Relaxed structures from a DFT study of the recoil ejection of AlF from the surface of a rearranged form of amorphous Al2O3 with OH, then modified (OH replaced by F: 5.4 per nm²)

They can include metastable forms, forms that only their symmetry keeps from distorting, and reference structures, such as a clean host or a free molecule. Many lattices were held, and may come from another functional. Learned potentials proposed many of the starting structures, and made any amorphous part.

A slab (36 Al, 6 F, 8 H and 55 O atoms), relaxed in r2SCAN with the first 52 atoms held:
105
Lattice="10.3634 0 0 -0.0736 10.699 0 0 0 24.5" pbc="T T F"
H 0.559 4.656 2
H 9.607 0.713 2.198
H 5.632 10.403 2.731
O 0.467 5.129 2.829
O 9.748 10.666 2.761
H 9.216 6.821 3.071
O 5.081 10.394 3.52
H 5.85 3.325 3.611
H 1.074 0.032 3.696
O 8.667 6.339 3.703
O 9.895 2.857 3.856
O 7.309 9.059 3.923
O 7.394 1.112 4.008
O 5.21 2.731 4.013
O 2.407 3.369 4.13
Al 9.449 4.684 4.081
Al 1.776 5.05 4.104
O 2.843 6.349 4.106
Al 8.641 10.293 4.097
O 1.708 0.529 4.281
Al 1.059 2.227 4.485
Al 5.694 1.061 4.626
O 7.882 4.029 4.639
O 9.609 8.793 4.656
Al 8.473 2.212 4.85
Al 5.698 9.097 4.78
Al 8.071 7.672 4.858
O 3.776 9.044 5.201
Al 3.864 3.176 5.336
O 0.419 4.942 5.326
O 9.387 0.712 5.424
Al 3.141 7.388 5.432
O 4.031 1.361 5.509
O 6.329 7.542 5.528
Al 2.936 10.63 5.5
O 5.972 10.427 5.972
Al 6.879 4.149 6.114
O 0.801 2.328 6.245
O 5.134 4.168 6.174
Al 10.305 8.272 6.16
O 1.593 7.613 6.329
O 9.011 7.104 6.36
O 7.605 2.534 6.503
O 2.728 4.054 6.619
Al 0.226 0.58 6.739
O 4.096 6.629 6.674
Al 0.954 4.024 6.781
O 1.936 10.629 6.955
O 7.274 5.504 7.122
Al 5.875 6.843 7.183
O 9.971 9.604 7.252
Al 4.009 4.947 7.604
Al 5.99 10.056 7.67
O 9.977 4.46 7.842
Al 8.949 5.979 7.766
Al 1.73 7.162 8.039
Al 7.988 1.792 8.061
O 9.743 1.339 8.162
O 6.253 8.377 8.212
O 7.581 0.055 8.298
O 0.043 7.03 8.525
Al 2.708 10.258 8.503
O 2.464 5.662 8.564
O 5.198 5.946 8.61
O 4.5 10.486 8.582
Al 9.13 9.957 8.778
O 4.272 3.536 8.891
O 2.406 8.554 8.896
O 2.154 0.953 9.395
O 1.39 3.254 9.367
O 7.173 2.563 9.452
Al 0.435 1.589 9.638
Al 10.145 4.272 9.642
O 8.62 5.572 9.603
Al 3.033 2.518 9.681
O 8.637 8.506 9.71
Al 6.909 8.489 9.9
O 10.119 10.631 10.114
Al 5.569 3.106 10.168
Al 2.26 5.23 10.27
Al 5.016 6.152 10.298
Al 9.907 7.048 10.321
O 9.637 2.742 10.422
Al 4.656 10.696 10.441
O 4.44 1.714 10.535
O 0.6 5.509 10.636
Al 2.567 8.241 10.687
O 6.307 10.013 10.696
O 3.352 6.596 10.841
O 6.378 7.134 10.825
O 5.907 4.736 10.861
Al 7.519 5.652 11.046
Al 8.035 2.488 11.118
F 3.008 3.893 11.12
O 0.823 8.219 11.091
O 3.566 9.556 11.064
H 7.006 10.55 11.164
Al 0.036 9.755 11.627
F 8.233 0.881 11.668
F 6.399 2.482 11.784
O 8.805 6.71 11.801
F 8.174 4.154 11.85
H 8.677 7.494 12.363
F 1.116 0.068 12.484
F 9.064 9.221 12.512
